The (100) surface plane of AlHf2Si2 [Immm, #71] (t_film = 5.7 Å) was studied in HISS, where its mean density of states in a window of roughly ±0.2 eV centred on E_F equals 0.570 states/eV per atom.
Tl2SrAsP [P1, #1] was studied in r²SCAN, where its average nearest-neighbor distance around P (CN = 3) equals 2.721 angstrom.
The (101) surface plane of InPd4Y5 [P4/mmm, #123] (t_film = 10.3 Å) was studied in HSE06 (remark: doubtful: it includes the strain energy of another functional's geometry), where its surface energy γ equals 1.4 J/m^2.
IrLiRb2H6 [P-3m1, #164] was studied in PET-OMat-S+D3(BJ) (machine-learned potential), where its lowest zone-center optical phonon frequency (negative if imaginary) equals 37.71 cm-1.
Within r²SCAN, InAuMg [F-43m, #216] is found to have an E_form of -0.5 eV per atom.
A neutral vacant Ga site (Va_{Ga}) (next to 1 In, 2 Se and 1 Te) in a sheet of GaIn2TeSe2 (36 atoms per supercell) was studied in HSE06 (remark: doubtful), where its ionisation energy equals 5.9 eV.
HgCu2GeS2Se2 [Fmm2, #42] was studied in r²SCAN, where its computed min. direct gap equals 0.222 eV.
Within HISS, Cu2Tl2GeTe4 [Fmm2, #42] is found to have a computed min. direct gap of 0.984 eV.
A Zn-for-Al substitution (Zn_{Al}) in AlIr7 [Fm-3m, #225] (1 out of 4) was studied in r²SCAN, where its length of lattice vector a equals 7.669 angstrom, its avg. dopant–NN distance (12 neighbors) equals 2.723 angstrom and its volume change per atom equals 0.010 %.
Within HSE06, the (10-10) surface of FeB4 [P63/mmc] (7.4 Å film) (remark: doubtful: it includes the strain energy of another functional's geometry) is found to have a surface energy γ of 2.4 J/m^2.
F substituting for O (site 4 of 4) in MgO8Cl2 [P21/c] (1 in 32) was studied in SevenNet-0 (machine-learned potential), where its ΔE_sub equals -1.0 eV.
The (001) surface plane of CuNi [I41/amd, #141] (t_film = 8.7 Å) was studied in PBEsol, where its magnetic moment equals 0.2 μB per atom.